Calculated properties

PBE run on CdCO3 (R-3c), on the lattice of ZnCO3 finished: harmonic mean of the directional hole effective masses = 1.407 mₑ
RPBE+D3 run on wurtzite BP finished: harmonic mean of the directional hole effective masses = 0.357 mₑ
PBEsol+D3 run on MgZnO2 (P3m1), +4.5% uniaxial strain along [0001] (remark: doubtful) finished: harmonic mean of the directional hole effective masses = 0.756 mₑ
PBE run on sodium indium oxide NaInO2 (P63/mmc), on the lattice of CuInO2 finished: harmonic mean of the directional hole effective masses = 3.140 mₑ
PBEsol run on hexagonal Li3P finished: harmonic mean of the directional hole effective masses = 0.653 mₑ, G_VRH = 35.94 GPa, VRH Young's modulus = 83.70 GPa, second-order elastic constant C11 = 103.5 GPa, second-order elastic constant C12 = 22.43 GPa
PBEsol run on potassium zinc arsenide K4ZnAs2 (R-3m) (remark: doubtful) finished: harmonic mean of the directional hole effective masses = 2.119 mₑ
PBEsol run on intermetallic Zr3TiNi4Sn4 (P-43m) finished: harmonic mean of the directional hole effective masses = 0.694 mₑ, G_VRH = 77.61 GPa, VRH Young's modulus = 195.3 GPa, highest phonon frequency at q = 0 for the cell used in the calculation = 244.7 1/cm, mixing energy relative to TiNiSn and ZrNiSn in the F-43m structure = 12.55 meV/atom, Poisson's ratio (Voigt–Reuss–Hill average) = 0.259
GLLB-SC run on rock salt BaS, +1.5% biaxial strain in the (111) plane finished: harmonic mean of the directional hole effective masses = 0.728 mₑ